Computed values

gas-phase DEA reaction WHF + e⁻ → WF⁻ + H by PBE0-D3(BJ)//ωB97X-D3(BJ) (remark: not checked against measurements) => 0 K thermochemical threshold energy 1.95 eV
the gas-phase ion-pair formation e⁻ + SiF3(OH) → SiF2(OH)⁺ + F⁻ + e⁻ by CCSD(T)//ωB97X-D3(BJ) (remark: not checked against measurements) => 0 K thermochemical threshold energy 11.95 eV
gas-phase ion-pair formation e⁻ + BMeBr2 → BBr2⁺ + CH3⁻ + e⁻ by CCSD(T)//ωB97X-D3(BJ) (remark: not checked against measurements) => 0 K thermochemical threshold energy 11.50 eV
electron-attachment-induced fragmentation of an isolated (InH<sub>3</sub>)2 cluster into InH<sub>3</sub>⁻ and InH<sub>3</sub> by B2GP-PLYP-D3(BJ)//ωB97X-D3(BJ) (remark: not checked against measurements) => 0 K thermochemical threshold energy 0.55 eV
gas-phase ion-pair formation e⁻ + InMe2(Me-amd) → InMe2⁺ + Me-amd⁻ + e⁻, Me-amd: N,N'-dimethylacetamidinato by r2SCAN-D4//ωB97X-D3(BJ) (remark: not checked against measurements) => 0 K thermochemical threshold energy 7.72 eV
gas-phase ion-pair formation e⁻ + As(NMe2) → As⁻ + NMe2⁺ + e⁻ by PBE0-D3(BJ)//ωB97X-D3(BJ) (remark: not checked against measurements; a ground state's spin is unsure; the ion is taken intact, though it has a lower isomer) => 0 K thermochemical threshold energy 10.10 eV
gas-phase reaction e + GeCl<sub>2</sub>(OH)<sub>2</sub> → GeCl(OH)<sub>2</sub> + Cl⁺ + 2e by CCSD(T)//ωB97X-D3(BJ) (remark: not checked against measurements) => 0 K thermochemical threshold energy 16.95 eV
the gas-phase dissociative electron attachment e⁻ + CHFCl2 → CFCl2 + H⁻ by ωB97M-V//ωB97X-D3(BJ) (remark: not checked against measurements) => 0 K thermochemical threshold energy 3.37 eV